## Mg₂YCu₂ (I4/mmm, tetragonal)
DFT (PBEsol) results
bulk modulus: 68 GPa

## NaLiSe (F-43m)
rSCAN results
ΔHf: -1.3 eV per atom

## Sr₂CuO₃ (distrontium copper trioxide) (Immm, orthorhombic), ε_biax = +2.4% in the (001) plane
r2SCAN meta-GGA results
remark: without LO-TO splitting
maximum zone-center phonon frequency (no LO-TO splitting): 512 cm-1

## CsNa2As (R3m)
MACE-MPA-0 (machine-learned potential) results
frequency of the lowest Γ-point optical mode (negative values denote imaginary frequencies): 37.95 cm-1

## Al₂AsBi (I-42d, tetragonal)
TASK results
calculated E_gap: 1.9 eV

## Mg₅PdIn (P4/mmm, tetragonal)
BLYP results
average volume per atom: 22 Å3/atom

## L12 ZrAl3 (Pm-3m), at 3 GPa
r2SCAN meta-GGA results
a-axis lattice constant: 4.050 Å
density ρ: 4.303 g/cm3
average nearest-neighbour interatomic distance: 2.864 Å
shortest bond length from Zr to its first coordination sphere: 2.864 Å
longest Zr bond length in the first coordination shell: 2.864 Å
relative volume change: -2.532 %
experiment: ZrAl3 (I4/mmm) at ambient pressure: density 4.098 g/cm³ (X-ray density); ZrAl3 (L1_2, Pm-3m) at ambient pressure: a = 4.073 Å

## Ba₃Rh₆Zn₂Cd (C2/m, monoclinic)
DFT (PBEsol) results
remark: doubtful: it relaxed to a cell whose proportions differ from the given one's by over 8%
average volume per atom: 24 Å3/atom

## BC8 elemental silicon, under 3 GPa
r2SCAN meta-GGA results
remark: without LO-TO splitting
maximum zone-center phonon frequency (no LO-TO splitting): 478 cm-1
experiment: Si (Fd-3m) at ambient pressure: highest zone-centre phonon 520 cm⁻¹ (Raman scattering)

## InAlO3 (R32)
PET-MAD-S 1.6+D3(BJ) (machine-learned potential) results
average volume per atom: 10 Å3/atom

## Ba2In (I4/mcm)
DFT (PBEsol) results
ρ0λ within the basal plane: 46.52 10⁻¹⁶ Ω m²
out-of-plane (c-axis) ρλ product: 20.08 10⁻¹⁶ Ω m²
Hill-averaged Poisson ratio: 0.291
polycrystalline P-wave velocity: 2.501 km s⁻¹
vt (polycrystal): 1.358 km s⁻¹
θD from elastic constants: 126.3 K

## BeZnTe2 (Pmn21), +2.4% uniaxial strain along [001], other dimensions held
r2SCAN meta-GGA results
frequency of the lowest Γ-point optical mode (negative values denote imaginary frequencies): 55.44 cm-1
average high-frequency dielectric constant: 7.359
mean long-wavelength refractive index: 2.713

## Zr2CN4 (P-3m1)
DFT (PBEsol) results
average volume per atom: 12 Å3/atom

## FePtNi₁₀ (C2/m, monoclinic)
HISS results
net magnetization: 1.0 μ_B/atom

## NbAgNi₄ (F-43m, cubic)
RPA@PBEsol results
remark: doubtful: it includes the strain energy of another functional's geometry
ΔHf: -0.1 eV per atom

## VSbO₅ (P4/nmm, tetragonal)
PBEsol+U+D3(BJ)-ATM results
remark: doubtful: it relaxed to a cell whose proportions differ from the given one's by over 8%
harmonic mean of the directional hole effective masses: 1.627 m₀
Hill-averaged shear modulus GH: 34.82 GPa
modulus of elasticity (Hill average): 89.06 GPa
elastic stiffness coefficient c11: 184.7 GPa
elastic stiffness coefficient c12: 101.2 GPa